DFT (r2SCAN) gives a Ga atom (bonded to 5 O; to 4 O without the defect; 2.41 Å from the defect) at interstitial H (charge +1; as a hydroxyl; nearest metals Ga at 2.4 Å, In at 2.6 Å, Ga at 2.8 Å, Ga at 2.9 Å and Zn at 3.0 Å) in amorphous-phase InGaZnO4 (remark: not checked against measurements; a learned potential made the glass; includes a lasting rearrangement of the glass; without the cell's charged background, about 0.2 eV higher per unit of positive charge; with the core hole its sign may differ) an initial-state Ga 1s core-level binding energy shift relative to the Ga average in the defect-free film of 0.28 eV and a defect-induced initial-state shift in the Ga 1s binding energy of the same atom of -0.04 eV. RPBE//r2SCAN+rVV10 predicts that the reaction CH3(g) + H* → CH4(g) (abstraction by a radical) at a surface C atom at a step's edge on stepped H-terminated 4H-SiC(0001) surface with bilayer-high steps (slab model with a 2.62 nm² lateral cell) (remark: not checked against measurements) has an E_ads before reaction (negative = bound) of 0.04 eV, a reaction energy from separated reactants to separated products of -0.41 eV, a reaction energy from separated reactants to adsorbed products, before desorption of -0.33 eV and an energy needed to release the adsorbed product into the gas phase of -0.07 eV. r2SCAN-D4/SMD//B3LYP-D4 predicts that Si–Si bond oxidation by H2O2 in water (Si(SiH3)(SnH3)(OH)-SiH3 cluster model of SiGeSn) (extra explicit H2O: 3, etchant: 1 mol/L, mechanism: one-step oxidation) (remark: this method missed its lab check; a lower path may exist) has an overall free-energy barrier ΔG‡ (25 °C, largest climb from the reactants or any earlier minimum) of 77.4 kJ mol⁻¹ and a log10 of the per-bond transition state theory rate in s⁻¹ at 25 °C in 1 M etchant of -0.8. B2GP-PLYP-D3(BJ)//ωB97X-D3(BJ) predicts that electron-impact cracking of Ir(OH)2 gas to Ir(OH)⁺ + OH + 2e⁻ (remark: not checked against measurements; a ground state's spin is unsure) has a 0 K thermochemical threshold energy of 12.64 eV.